## AlAs, Ta<sub>Al</sub>, neutral, 2 unpaired electrons, 1e20 defects/cm³
HSE06 (partly with r2SCAN force constants) + T-matrix and Boltzmann transport results
remark: the same calculation in r2SCAN missed its lab check; leaves out scattering by the defect's spin or reorientation
phonon heat conductivity at a temperature of 200 K: 40.1 W/m·K
phonon heat conductivity at a temperature of 400 K: 25.0 W/m·K
phonon heat conductivity at a temperature of 600 K: 18.5 W/m·K

## c-BN, As<sub>N</sub>, neutral, 1e20 defects/cm³
r2SCAN + T-matrix and Boltzmann transport results
remark: this method missed its lab check
phonon heat conductivity at a temperature of 200 K: 522 W/m·K
phonon heat conductivity at a temperature of 400 K: 293 W/m·K
phonon heat conductivity at a temperature of 600 K: 247 W/m·K

## cubic BAs in F-43m, interstitial H, neutral, 1 unpaired electron, 1e20 defects/cm³
HSE06 (partly with r2SCAN force constants) + T-matrix and Boltzmann transport results
remark: the same calculation in r2SCAN missed its lab check; leaves out scattering by the defect's spin or reorientation; from a small supercell, whose images affect the defect strongly; rough, as an atom is too loosely held to be harmonic
phonon heat conductivity at a temperature of 200 K: 264 W/m·K
phonon heat conductivity at a temperature of 400 K: 170 W/m·K
phonon heat conductivity at a temperature of 600 K: 135 W/m·K

## C in Fd-3m, S on C's site, charge +1, 1 unpaired electron, no free-carrier scattering, 1e20 defects/cm³
PBEsol (partly with r2SCAN force constants) + T-matrix and Boltzmann transport results
remark: the same calculation in r2SCAN missed its lab check on dopants that give free carriers; leaves out scattering by the defect's spin or reorientation; from a small supercell, whose images affect the defect strongly; the force constants are rough
phonon heat conductivity at a temperature of 200 K: 974 W/m·K
phonon heat conductivity at a temperature of 400 K: 440 W/m·K
phonon heat conductivity at a temperature of 600 K: 376 W/m·K

## ZnInGaO4 in R3m, Ti on In's site, ordered model, charge +1, no free-carrier scattering, 1e20 defects/cm³, averaged over directions
r2SCAN + T-matrix and Boltzmann transport results
remark: this method missed its lab check on dopants that give free carriers; the defect's scattering is probably a little low; the change in the bonds probably reaches beyond the atoms calculated; the real, disordered material conducts heat much less well
phonon heat conductivity at a temperature of 200 K: 36.9 W/m·K
phonon heat conductivity at a temperature of 400 K: 15.9 W/m·K
phonon heat conductivity at a temperature of 600 K: 10.2 W/m·K

## bixbyite In2O3 in Ia-3, Se on O's site, neutral, 1e20 defects/cm³
r2SCAN + T-matrix and Boltzmann transport results
remark: this method missed its lab check
phonon heat conductivity at a temperature of 200 K: 16.5 W/m·K
phonon heat conductivity at a temperature of 400 K: 8.15 W/m·K
phonon heat conductivity at a temperature of 600 K: 5.68 W/m·K

## 4H-SiC in P63mc, Zr on Si's site, 4H polytype, quasi-cubic (k) Si site, neutral, 1e20 defects/cm³, averaged over directions
HSE06 (partly with r2SCAN force constants) + T-matrix and Boltzmann transport results
remark: the same calculation in r2SCAN missed its lab check; from a small supercell, whose images affect the defect strongly
phonon heat conductivity at a temperature of 200 K: 262 W/m·K
phonon heat conductivity at a temperature of 400 K: 132 W/m·K
phonon heat conductivity at a temperature of 600 K: 92.1 W/m·K

## Ge, Br<sub>Ge</sub>, charge +1, no free-carrier scattering, 1e20 defects/cm³
HSE06 (partly with r2SCAN force constants) + T-matrix and Boltzmann transport results
remark: the same calculation in r2SCAN missed its lab check on dopants that give free carriers; rough, as its electronic state depends on the k-points; rough, as an atom is too loosely held to be harmonic
phonon heat conductivity at a temperature of 200 K: 40.9 W/m·K
phonon heat conductivity at a temperature of 400 K: 25.0 W/m·K
phonon heat conductivity at a temperature of 600 K: 18.3 W/m·K

## GaAs, Ni<sub>Ga</sub>, charge -1, 2 unpaired electrons, no free-carrier scattering, 1e20 defects/cm³
PBEsol (partly with r2SCAN force constants) + T-matrix and Boltzmann transport results
remark: the same calculation in r2SCAN missed its lab check on dopants that give free carriers; the defect's scattering is probably a little low; leaves out scattering by the defect's spin or reorientation; from a small supercell, whose images affect the defect strongly; sensitive to a small gap between the defect's levels
phonon heat conductivity at a temperature of 200 K: 24.1 W/m·K
phonon heat conductivity at a temperature of 400 K: 13.9 W/m·K
phonon heat conductivity at a temperature of 600 K: 9.79 W/m·K

## Si, Ir<sub>Si</sub>, charge +1, no free-carrier scattering, 1e20 defects/cm³
r2SCAN + T-matrix and Boltzmann transport results
remark: this method missed its lab check on dopants that give free carriers
phonon heat conductivity at a temperature of 200 K: 75.7 W/m·K
phonon heat conductivity at a temperature of 400 K: 48.0 W/m·K
phonon heat conductivity at a temperature of 600 K: 35.7 W/m·K

## InN, Mg<sub>In</sub>, charge -1, no free-carrier scattering, 1e20 defects/cm³, averaged over directions
r2SCAN + T-matrix and Boltzmann transport results
remark: this method missed its lab check on dopants that give free carriers; the defect's scattering is probably a little low
phonon heat conductivity at a temperature of 200 K: 100 W/m·K
phonon heat conductivity at a temperature of 400 K: 51.1 W/m·K
phonon heat conductivity at a temperature of 600 K: 34.5 W/m·K

## AlN, Fe<sub>i</sub>, charge +2, no free-carrier scattering, 1e20 defects/cm³, averaged over directions
r2SCAN + T-matrix and Boltzmann transport results
remark: this method missed its lab check on dopants that give free carriers; the defect's scattering is probably a little low
phonon heat conductivity at a temperature of 200 K: 257 W/m·K
phonon heat conductivity at a temperature of 400 K: 131 W/m·K
phonon heat conductivity at a temperature of 600 K: 91.3 W/m·K

## sapphire (Al<sub>2</sub>O<sub>3</sub>), C<sub>Al</sub>, charge +1, C relaxed off the site, no free-carrier scattering, 1e20 defects/cm³, averaged over directions
r2SCAN + T-matrix and Boltzmann transport results
remark: this method missed its lab check on dopants that give free carriers; the defect's scattering is probably a little low
phonon heat conductivity at a temperature of 200 K: 51.2 W/m·K
phonon heat conductivity at a temperature of 400 K: 22.2 W/m·K
phonon heat conductivity at a temperature of 600 K: 15.1 W/m·K

## zinc-blende AlP, W<sub>Al</sub>, charge +1, 2 unpaired electrons, no free-carrier scattering, 1e20 defects/cm³
HSE06 (partly with r2SCAN force constants) + T-matrix and Boltzmann transport results
remark: the same calculation in r2SCAN missed its lab check on dopants that give free carriers; the defect's scattering is probably a little low; leaves out scattering by the defect's spin or reorientation
phonon heat conductivity at a temperature of 200 K: 47.8 W/m·K
phonon heat conductivity at a temperature of 400 K: 30.3 W/m·K
phonon heat conductivity at a temperature of 600 K: 22.4 W/m·K

## beta-Ga2O3 in C2/m, Hf on Ga's site, octahedral Ga site, charge +1, no free-carrier scattering, 1e20 defects/cm³, averaged over directions
PBEsol (partly with r2SCAN force constants) + T-matrix and Boltzmann transport results
remark: the same calculation in r2SCAN missed its lab check on dopants that give free carriers; the defect's scattering is probably a little low
phonon heat conductivity at a temperature of 200 K: 20.0 W/m·K
phonon heat conductivity at a temperature of 400 K: 10.1 W/m·K
phonon heat conductivity at a temperature of 600 K: 6.91 W/m·K

## InP, Sn<sub>P</sub>, charge -1, no free-carrier scattering, 1e20 defects/cm³
r2SCAN + T-matrix and Boltzmann transport results
remark: this method missed its lab check on dopants that give free carriers; the defect's scattering is probably a little low
phonon heat conductivity at a temperature of 200 K: 35.9 W/m·K
phonon heat conductivity at a temperature of 400 K: 19.7 W/m·K
phonon heat conductivity at a temperature of 600 K: 13.5 W/m·K

## rutile SnO<sub>2</sub> in P4<sub>2</sub>/mnm, As<sub>Sn</sub>, charge +1, no free-carrier scattering, 1e20 defects/cm³, averaged over directions
PBEsol (partly with r2SCAN force constants) + T-matrix and Boltzmann transport results
remark: the same calculation in r2SCAN missed its lab check on dopants that give free carriers; the defect's scattering is probably a little low
phonon heat conductivity at a temperature of 200 K: 51.3 W/m·K
phonon heat conductivity at a temperature of 400 K: 24.2 W/m·K
phonon heat conductivity at a temperature of 600 K: 15.7 W/m·K

## MgO, Ce<sub>Mg</sub>, charge +2, no free-carrier scattering, 1e20 defects/cm³
HSE06 (partly with r2SCAN force constants) + T-matrix and Boltzmann transport results
remark: the same calculation in r2SCAN missed its lab check on dopants that give free carriers; the defect's scattering is probably a little low
phonon heat conductivity at a temperature of 200 K: 48.3 W/m·K
phonon heat conductivity at a temperature of 400 K: 27.8 W/m·K
phonon heat conductivity at a temperature of 600 K: 19.1 W/m·K

## β-Si3N4 in P63/m, interstitial Mg, charge +2, no free-carrier scattering, 1e20 defects/cm³, averaged over directions
r2SCAN + T-matrix and Boltzmann transport results
remark: this method missed its lab check on dopants that give free carriers; the defect's scattering is probably a little low; this method makes the pure crystal's conductivity far too high; rough, as an atom is too loosely held to be harmonic
phonon heat conductivity at a temperature of 200 K: 225 W/m·K
phonon heat conductivity at a temperature of 400 K: 106 W/m·K
phonon heat conductivity at a temperature of 600 K: 68.5 W/m·K

## zinc-blende GeSi, Mg<sub>Si</sub>, ordered model, charge -2, no free-carrier scattering, 1e20 defects/cm³
PBEsol (partly with r2SCAN force constants) + T-matrix and Boltzmann transport results
remark: the same calculation in r2SCAN missed its lab check on dopants that give free carriers; the change in the bonds probably reaches beyond the atoms calculated; the real, disordered material conducts heat much less well
phonon heat conductivity at a temperature of 200 K: 59.0 W/m·K
phonon heat conductivity at a temperature of 400 K: 33.7 W/m·K
phonon heat conductivity at a temperature of 600 K: 24.7 W/m·K

## ZnO, Zr<sub>Zn</sub>, charge +2, no free-carrier scattering, 1e20 defects/cm³, averaged over directions
r2SCAN + T-matrix and Boltzmann transport results
remark: this method missed its lab check on dopants that give free carriers; the defect's scattering is probably a little low; the change in the bonds probably reaches beyond the atoms calculated
phonon heat conductivity at a temperature of 200 K: 41.6 W/m·K
phonon heat conductivity at a temperature of 400 K: 22.4 W/m·K
phonon heat conductivity at a temperature of 600 K: 15.0 W/m·K